{"compound": "LaTaN2O", "space_group": "#154", "method": "HSEsol", "remark": "doubtful: it includes the strain energy of another functional's geometry", "energy relative to the Fmmm structure [meV/atom]": -30.64}